When B3-type Zn0.67Mg0.33O:Si with cation-site occupancies of 2.08% Si and 2.08% compensating vacancies (relaxed lattice parameters and positions (zero stress), one Zn30Mg16SiO48 SQS, no configurational averaging) is calculated with r2SCAN+rVV10, the mean Bader charge of Zn is 1.27 e, the mean Bader charge of Mg is 1.73 e, the mean Bader charge of Si is 3.29 e and the mean Bader charge of O is -1.44 e.